crystal & space group & system & theory & remark & E_f [eV] \\
\hline
tetragonal Mg1 Te5 Y4 & I4/m & neutral B_{i}, 30-atom supercell, referenced to the pure elements & DFT-PBEsol & - & 1.65 \\
orthorhombic S1 Sc5 Se4 & Immm & neutral v_{Se} (site 2 of 2), 30-atom supercell, referenced to the pure elements & r2SCAN+SOC & doubtful: it includes the strain energy of another functional's geometry & 3.97 \\